Task: estimate the DFT-PBEsol result for a substitutional Pt impurity at the Cu site (Pt_{Cu}) in CoCuAl (P3m1) (25% Pt doping).
Answer: density of states within about 0.4 eV of the Fermi level 0.843 states/eV per atom, spin polarisation near the Fermi level -33.83 %, net spin moment of the cell 3.668 μB and largest spin moment on one atom 1.004 μB

Q: What does DFT-PBEsol give for Ti4Cu5Ag7 (P-43m)?
A: The volume is 14.8 Å³/atom.